{"formula": "orthorhombic SnSi₅", "sg": "Cmc2₁, orthorhombic", "case": "neutral Sn self-interstitial, supercell of 36 atoms, under tin-rich conditions", "xc": "WC", "remark": "doubtful: it includes the strain energy of another functional's geometry", "ΔE_f [eV]": 0.96}
{"formula": "Au14CuIn", "sg": "Amm2", "case": "neutral Au vacancy (site 1 of 7), 32-atom cell, from the pure elements", "xc": "PET-MAD-S 1.6 (machine-learned potential)", "ΔE_f [eV]": 0.47}
{"formula": "Sc4Ir2In", "sg": "R-3m", "case": "neutral In vacancy, 49-atom cell, from the pure elements", "xc": "PBEsol", "ΔE_f [eV]": 1.21}
{"formula": "trigonal CsRbTeF₆", "sg": "P3, trigonal", "case": "neutral Li in an interstitial position, 27-atom host supercell, chemical potentials taken from the elemental phases", "xc": "PBEsol", "ΔE_f [eV]": -1.13}
{"formula": "orthorhombic SrLu₂O₄", "sg": "Cmcm, orthorhombic", "case": "neutral Lu on the Sr site, 28-atom host supercell, chemical potentials taken from the elemental phases", "xc": "r2SCAN", "ΔE_f [eV]": 0.80}
{"formula": "trigonal Ti₂MoC₂Si", "sg": "P3m1, trigonal", "case": "neutral Mo on the Ti site (site 3 of 4), 48-atom host supercell, chemical potentials taken from the elemental phases", "xc": "GAM", "remark": "doubtful: it includes the strain energy of another functional's geometry", "ΔE_f [eV]": 1.16}
{"formula": "hexagonal Ti₇Co₃", "sg": "P6₃mc, hexagonal", "case": "neutral Ti self-interstitial, supercell of 40 atoms, under titanium-rich conditions", "xc": "PBEsol", "ΔE_f [eV]": 1.17}
{"formula": "rhombohedral Y₈CSe₃S₄", "sg": "R3̄m, rhombohedral", "case": "neutral S vacancy (site 2 of 2), 32-atom host supercell, chemical potentials taken from the elemental phases", "xc": "MACE-MPA-0 (machine-learned potential)", "ΔE_f [eV]": 4.25}
{"formula": "ZrTi3Pd12", "sg": "P4/mmm", "case": "neutral Pd vacancy (site 4 of 5), 32-atom cell, from the pure elements", "xc": "PBEsol", "ΔE_f [eV]": 2.32}
{"formula": "Pt2CuZn", "sg": "R-3m", "case": "neutral Pt vacancy, 36-atom cell, from the pure elements", "xc": "r2SCAN", "ΔE_f [eV]": 1.59}
{"formula": "monoclinic TaSn₂S₄Se₂", "sg": "C2/m, monoclinic", "case": "neutral S vacancy (next to 1 Sn and 2 Ta), 27-atom host supercell, chemical potentials taken from the elemental phases", "xc": "r²SCAN+D3(BJ)", "ΔE_f [eV]": 2.16}
{"formula": "tetragonal Ti₈Sn", "sg": "I4/mmm, tetragonal", "case": "neutral Sn on the Ti site (next to 2 Sn and 10 Ti), supercell of 27 atoms, under tin-rich conditions", "xc": "HSE06", "remark": "doubtful: it includes the strain energy of another functional's geometry", "ΔE_f [eV]": -0.64}
{"formula": "Au2Cu3InSn6", "sg": "Cm", "case": "neutral Sn vacancy (next to 4 Au and 2 Cu), 36-atom cell, from the pure elements", "xc": "HSE06", "remark": "doubtful: it includes the strain energy of another functional's geometry", "ΔE_f [eV]": 0.87}
{"formula": "monoclinic Ga₂Te₅", "sg": "C2/m, monoclinic", "case": "neutral Te on the Ga site, supercell of 35 atoms, under tellurium-rich conditions", "xc": "PET-OMat-S (machine-learned potential)", "remark": "doubtful: it includes the strain energy of another functional's geometry", "ΔE_f [eV]": 0.92}
{"formula": "NpGe3", "sg": "P4/mmm", "case": "neutral Np vacancy, 32-atom cell, Ge-rich", "xc": "PBEsol", "ΔE_f [eV]": 1.18}
{"formula": "trigonal Ag₅Pb₂O₆", "sg": "P3̄1m, trigonal", "case": "neutral B in an interstitial position, 26-atom host supercell, chemical potentials taken from the elemental phases", "xc": "PBEsol", "ΔE_f [eV]": -3.15}
{"formula": "rhombohedral Zn₇S₆Se", "sg": "R3m, rhombohedral", "case": "neutral S vacancy (site 6 of 6), 42-atom host supercell, chemical potentials taken from the elemental phases", "xc": "PBEsol", "ΔE_f [eV]": 3.69}
{"formula": "cubic AuCuSi", "sg": "F4̄3m, cubic", "case": "neutral O in an interstitial position, 24-atom host supercell, chemical potentials taken from the elemental phases", "xc": "BEEF-vdW", "remark": "doubtful: it includes the strain energy of another functional's geometry", "ΔE_f [eV]": -0.63}
{"formula": "NbMo2Se2Te4", "sg": "P3m1", "case": "neutral Mo vacancy (site 2 of 2), 36-atom cell, from the pure elements", "xc": "rVV10", "ΔE_f [eV]": 2.52}
{"formula": "monoclinic SrCuInSe₃", "sg": "P2₁/m, monoclinic", "case": "neutral In vacancy, 24-atom host supercell, chemical potentials taken from the elemental phases", "xc": "r2SCAN", "ΔE_f [eV]": 3.36}
{"formula": "orthorhombic LaIr₂Al₃", "sg": "Cmcm, orthorhombic", "case": "neutral Al self-interstitial, 24-atom host supercell, chemical potentials taken from the elemental phases", "xc": "r²SCAN+SOC", "remark": "doubtful: it includes the strain energy of another functional's geometry", "ΔE_f [eV]": 2.08}
{"formula": "Ti5TaAl6", "sg": "Cmmm", "case": "neutral Ti vacancy (next to 8 Al and 4 Ti), 36-atom cell, from the pure elements", "xc": "HSE06", "remark": "doubtful: it includes the strain energy of another functional's geometry", "ΔE_f [eV]": 2.21}
{"formula": "hexagonal Zr₂Ti₃Al", "sg": "P6̄2c, hexagonal", "case": "neutral Ti self-interstitial, 36-atom host supercell, chemical potentials taken from the elemental phases", "xc": "r2SCAN", "ΔE_f [eV]": 2.18}
{"formula": "trigonal HfZrSe₂Te₂", "sg": "P3m1, trigonal", "case": "neutral Zr vacancy (site 1 of 2), 48-atom host supercell, chemical potentials taken from the elemental phases", "xc": "r²SCAN+D3(BJ)", "remark": "doubtful: the cell, or its vacuum, may be too small for this result", "ΔE_f [eV]": 5.44}
{"formula": "tetragonal Ca₂AgGa₃Al₄", "sg": "P4̄m2, tetragonal", "case": "neutral Ca self-interstitial, 30-atom host supercell, chemical potentials taken from the elemental phases", "xc": "LDA", "remark": "doubtful: it includes the strain energy of another functional's geometry", "ΔE_f [eV]": 1.89}
{"formula": "trigonal Sn₂S₃Te", "sg": "P3m1, trigonal", "case": "neutral S vacancy (site 4 of 6), 48-atom host supercell, chemical potentials taken from the elemental phases", "xc": "rev-vdW-DF2", "remark": "doubtful: it includes the strain energy of another functional's geometry", "ΔE_f [eV]": 1.47}
{"formula": "rhombohedral Ta₂V₃Ni", "sg": "R3̄m, rhombohedral", "case": "neutral vanadium vacancy, 24-atom host supercell, chemical potentials taken from the elemental phases", "xc": "PBEsol", "ΔE_f [eV]": 2.48}
{"formula": "cubic V₆GeSb", "sg": "Pm3̄, cubic", "case": "neutral N in an interstitial position, 32-atom host supercell, chemical potentials taken from the elemental phases", "xc": "PBEsol", "ΔE_f [eV]": -0.27}
{"formula": "Pb2ZrTiO6", "sg": "Cm", "case": "neutral O vacancy (next to 1 Pb, 1 Ti and 1 Zr), 40-atom cell, from the pure elements", "xc": "MS2", "remark": "doubtful: it includes the strain energy of another functional's geometry", "ΔE_f [eV]": 5.25}
{"formula": "monoclinic Pb₄Cd₃SnSe₈", "sg": "Pm, monoclinic", "case": "neutral Se vacancy (site 8 of 8), 32-atom host supercell, chemical potentials taken from the elemental phases", "xc": "PBEsol", "ΔE_f [eV]": 2.05}
{"formula": "tetragonal MgPt₅Ga", "sg": "P4/mmm, tetragonal", "case": "neutral Pt vacancy (12-fold site), 28-atom host supercell, chemical potentials taken from the elemental phases", "xc": "r2SCAN", "ΔE_f [eV]": 0.90}
{"formula": "tetragonal GaAl₃As₂Sb₂", "sg": "P4̄m2, tetragonal", "case": "neutral Ga self-interstitial, 32-atom host supercell, chemical potentials taken from the elemental phases", "xc": "HSE06", "remark": "doubtful: it includes the strain energy of another functional's geometry", "ΔE_f [eV]": 2.57}